Simulation summary

1. GaN (P63mc) with Ge on 6.25% of the Ga sites (2.7×10²¹ cm⁻³), periodic array of neutral dopants, at the undoped r2SCAN lattice, no spin-orbit coupling: TASK on r²SCAN geometries (remark: not checked against measurements) band velocity relative to the undoped band's (corrected for the array's band folding, at the Fermi surface) 1, spectral weight kept by the unfolded band (at the Fermi surface) 88 %, share of the band on Ge (at the Fermi surface) 9.7 %, share of the band on the replaced atom before doping (at the Fermi surface) 2.3 %
2. 2H-phase WSe₂ (P63/mmc) with 3.12% V-for-W substitution (dopant concentration 5.0×10²⁰ cm⁻³), bulk layered crystal, periodic array of neutral dopants, at the undoped r2SCAN+rVV10 lattice, no spin-orbit coupling: r²SCAN on r²SCAN+rVV10 geometries (remark: not checked against measurements) band velocity relative to the undoped band's (corrected for the array's band folding, at the Fermi surface) 0.94, spectral weight kept by the unfolded band (at the Fermi surface) 75 %, share of the band on V (at the Fermi surface) 13 %, share of the band on the replaced atom before doping (at the Fermi surface) 2.3 %
3. InGaZnO₄ (R3m) containing 3.1×10²¹ cm⁻³ of Zr_Zn defects (25% of Zn sites), crystal with Ga and Zn in separate layers, periodic array of neutral dopants, at the undoped r2SCAN lattice, no spin-orbit coupling: HSE06 on r²SCAN geometries (remark: not checked against measurements) band velocity relative to the undoped band's (corrected for the array's band folding, at the Fermi surface) 1.04, spectral weight kept by the unfolded band (at the Fermi surface) 89 %, share of the band on Zr (at the Fermi surface) 3.5 %, share of the band on the replaced atom before doping (at the Fermi surface) 2.0 %
4. ZnO (P63mc) with H on 2.08% of the O sites (8.8×10²⁰ cm⁻³), periodic array of neutral dopants, at the undoped r2SCAN lattice, site symmetry 3m, no spin-orbit coupling: LAK on r²SCAN geometries (remark: not checked against measurements; another form is close in energy, and other methods may prefer it) band velocity relative to the undoped band's (corrected for the array's band folding, at the Fermi surface) 0.91, spectral weight kept by the unfolded band (at the Fermi surface) 91 %, share of the band on H (at the Fermi surface) 0.6 %, share of the band on the replaced atom before doping (at the Fermi surface) 1.1 %
5. SiC (polytype 3C, space group F-43m, dopant N, Si-site dopant occupancy 3.12%, concentration 1.5×10²¹ cm⁻³), periodic array of neutral dopants, at the undoped r2SCAN lattice, site symmetry 3m, no spin-orbit coupling: TASK on r²SCAN geometries (remark: not checked against measurements) band velocity relative to the undoped band's (corrected for the array's band folding, conduction band, at the level that one electron per dopant would reach) 0.91, spectral weight kept by the unfolded band (conduction band, at the level that one electron per dopant would reach) 79 %, share of the band on N (conduction band, at the level that one electron per dopant would reach) 5.7 %, share of the band on the replaced atom before doping (conduction band, at the level that one electron per dopant would reach) 2.3 %
6. In-site-doped In₂O₃ (Ia-3) with [Y]/([Y] + [In]) = 3.12% (9.5×10²⁰ cm⁻³), periodic array of neutral dopants, site beside 6 O, at the undoped r2SCAN lattice, site symmetry 2, no spin-orbit coupling: r²SCAN (remark: not checked against measurements; another form is close in energy, and other methods may prefer it) band velocity relative to the undoped band's (corrected for the array's band folding, conduction band, at the level that one electron per dopant would reach) 0.98, spectral weight kept by the unfolded band (conduction band, at the level that one electron per dopant would reach) 97 %, share of the band on Y (conduction band, at the level that one electron per dopant would reach) 0.5 %, share of the band on the replaced atom before doping (conduction band, at the level that one electron per dopant would reach) 1.7 %
7. InGaZnO₄ (R3m) containing 1.4×10²¹ cm⁻³ of Tl_Ga defects (11.1% of Ga sites), crystal with Ga and Zn in separate layers, periodic array of neutral dopants, at the undoped r2SCAN lattice, no spin-orbit coupling: HSE06 on r²SCAN geometries (remark: not checked against measurements) band velocity relative to the undoped band's (corrected for the array's band folding, conduction band, at the level that one electron per dopant would reach) 0.95, spectral weight kept by the unfolded band (conduction band, at the level that one electron per dopant would reach) 80 %, share of the band on Tl (conduction band, at the level that one electron per dopant would reach) 17 %, share of the band on the replaced atom before doping (conduction band, at the level that one electron per dopant would reach) 1.8 %
8. beta-Ga₂O₃ (C2/m) containing 3.2×10²¹ niobium atoms per cubic centimeter in place of 8.33% of its gallium atoms, periodic array of neutral dopants, site beside 6 O, at the undoped r2SCAN lattice, site symmetry m, no spin-orbit coupling: LAK on r²SCAN geometries (remark: not checked against measurements; dopant states pin the Fermi level, so the carrier count is an estimate) band velocity relative to the undoped band's (corrected for the array's band folding, conduction band, at the level that one electron per dopant would reach) 0.93, spectral weight kept by the unfolded band (conduction band, at the level that one electron per dopant would reach) 87 %, share of the band on Nb (conduction band, at the level that one electron per dopant would reach) 5.3 %, share of the band on the replaced atom before doping (conduction band, at the level that one electron per dopant would reach) 4.0 %
9. InAs (space group F-43m) doped with 5.6×10²⁰ cm⁻³ B occupying 3.12% of the In sublattice, periodic array of neutral dopants, at the undoped r2SCAN+rVV10 lattice, no spin-orbit coupling: r²SCAN (remark: not checked against measurements) band velocity relative to the undoped band's (corrected for the array's band folding, conduction band, at the level that one electron per dopant would reach) 0.94, spectral weight kept by the unfolded band (conduction band, at the level that one electron per dopant would reach) 75 %, share of the band on B (conduction band, at the level that one electron per dopant would reach) 1.9 %, share of the band on the replaced atom before doping (conduction band, at the level that one electron per dopant would reach) 2.0 %
10. InGaZnO₄ (R3m) containing 3.1×10²¹ cm⁻³ of La_Zn defects (25% of Zn sites), crystal with Ga and Zn in separate layers, periodic array of neutral dopants, at the undoped r2SCAN lattice, no spin-orbit coupling: LAK on r²SCAN geometries (remark: not checked against measurements) band velocity relative to the undoped band's (corrected for the array's band folding, at the Fermi surface) 0.97, spectral weight kept by the unfolded band (at the Fermi surface) 84 %, share of the band on La (at the Fermi surface) 5.2 %, share of the band on the replaced atom before doping (at the Fermi surface) 2.0 %
11. heavily gallium-doped germanium (Fd-3m, 3.12% of sites substituted, 1.4×10²¹ cm⁻³), periodic array of neutral dopants, at the undoped r2SCAN lattice, no spin-orbit coupling, conduction band edge taken at L: HSE06 on r²SCAN geometries (remark: not checked against measurements) band velocity relative to the undoped band's (corrected for the array's band folding, at the Fermi surface) 1.01, spectral weight kept by the unfolded band (at the Fermi surface) 93 %, share of the band on Ga (at the Fermi surface) 5.1 %, share of the band on the replaced atom before doping (at the Fermi surface) 3.1 %
12. SiC (polytype 4H, P63mc) with 7.6×10²⁰ cm⁻³ of Al impurities at 1.56% occupancy of the C sublattice, periodic array of neutral dopants, site beside 4 Si (hexagonal), at the undoped r2SCAN lattice, site symmetry 3m, no spin-orbit coupling: LAK on r²SCAN geometries (remark: not checked against measurements; another form is close in energy, and other methods may prefer it) band velocity relative to the undoped band's (corrected for the array's band folding, valence band, at the level that one hole per dopant would reach) 0.92, spectral weight kept by the unfolded band (valence band, at the level that one hole per dopant would reach) 81 %, share of the band on Al (valence band, at the level that one hole per dopant would reach) 0.3 %, share of the band on the replaced atom before doping (valence band, at the level that one hole per dopant would reach) 1.2 %